Simulation summary

With r2SCAN+rVV10, we obtain for a film of CrB-type tantalum monoboride (111) on rhombohedral lanthanum aluminate (10-14) (remark: this method failed a lab check: work of separation) a work of separation W_sep of 2.33 J/m².
Calculations on the rhombohedral calcium carbonate (10-14)/scheelite calcium tungstate (001) heterointerface with r2SCAN+rVV10 with HSE06 band edges yield a valence band offset (film relative to the substrate) of 0.60 eV and a conduction band offset (film relative to the substrate) of 2.15 eV.
With DFT-r2SCAN, we obtain for Pd3Zr on top of amorphous zirconia (remark: a learned potential made the glass) a workfunction of the detached gate metal of 4.050 eV and a W_sep (unrelaxed) of 2.080 J/m².
With r2SCAN+rVV10 with HSE06 band edges, we obtain for a hexagonal zirconium (10-10) contact on tetragonal Ba4As2O (001) (remark: this method failed a lab check: a barrier's change between two metals on one substrate) a barrier height Φ_Bn of 0.01 eV and a barrier height Φ_Bp of 1.13 eV.
Calculations on Zn in place of Ge or Si at the interface of Si0.5Ge0.5 on Ge(001) (1.55×10¹⁴ per cm²) with DFT-HSE06 (remark: the alloy is an ordered stand-in) yield a substitutional impurity energy in the bulk of the germanium, referenced to the principal interfacial site of -0.05 eV, an energy at the substitutional site in the third Ge atomic layer relative to the main interface site of 0.00 eV, a solute energy relative to the main interface site (Ge site, second atomic layer on the Ge side) of 0.03 eV and an E_rel (Si site, Si0.5Ge0.5 interior, main interface site = 0) of 0.38 eV.
With r2SCAN+rVV10, we obtain for a film of orthorhombic molybdenum trioxide (100) on cubic potassium oxide (111) a work of separation W_sep of 0.94 J/m², a shortest distance across the interface of 2.66 Å and an interface dipole (ID) of 4.44 eV.
Calculations on iron (110) in contact with hafnium oxide (100) (polar orthorhombic hafnia type) with r2SCAN+rVV10 with HSE06 band edges yield a barrier height Φ_Bn of 1.89 eV.
Calculations on amorphous Y2O3 on monolayer MoS2 with DFT-r2SCAN (remark: a learned potential made the glass; this method failed its lab check) yield a dielectric film density of 4.997 g/cm³ and an insulator's high-frequency relative permittivity ε_∞ of 3.810.
With r2SCAN+rVV10 with HSE06 band edges, we obtain for a cubic LaPt2 (110) contact on rhombohedral strontium cyanamide (01-12) (remark: this method failed a lab check: a barrier's change between two metals on one substrate) a barrier height Φ_Bn of 1.75 eV and a barrier height Φ_Bp of 2.66 eV.
With r2SCAN with HSE06 band edges, we obtain for the Ga2AsSb (001)–hafnium digermanide interface (remark: this method failed a lab check: a barrier's change between two contacts on one III–V crystal; this method failed a lab check: a barrier's change between two nitrides or other such compounds on Si or Ge) a barrier height Φ_Bn of 0.24 eV and a barrier height Φ_Bp of 0.17 eV.
With r2SCAN+rVV10 with HSE06 band edges, we obtain for the rhombohedral alumina (0001)/trigonal thulium oxysulfide (0001) heterointerface (remark: 4f levels left out) a valence band offset (film relative to the substrate) of -2.69 eV and a conduction band offset (film relative to the substrate) of 1.38 eV.
Calculations on a film of zircon-type zirconium silicate (100) on cubic tantalum carbide (100) with r2SCAN+rVV10 (remark: an idealized interface; this method failed its lab check) yield a reciprocal of the frozen-ion interface capacitance per unit area of -2.8 m²/F and an interface contribution to EOT (frozen ions) of -1.0 Å.